DFT results

ordered MgSn0.25Ge0.25Si0.5N2 in P1 (-2% strain applied along the [001] axis) was studied in PBEsol, where its hole eff. mass (directional harmonic avg.) equals 1.701 m₀, its energy difference ΔE with respect to the unstrained lattice equals 2.822 meV/atom and its uniaxial stress (+ tensile, − compressive) equals -3.885 GPa.
Within PBEsol, Ga2Al5As7 in C2 (under biaxial strain of +1.5% in the (100) plane) is found to have a hole eff. mass (directional harmonic avg.) of 0.176 m₀, an energy difference ΔE with respect to the unstrained lattice of 3.536 meV/atom and a mean in-plane normal stress in the tension-positive convention of 1.679 GPa.